Simulation summary

At the Stillinger-Weber (force field) level, Cd5SeTe4 (R3m) shows a mean atomic volume of 32.7 Å3/atom.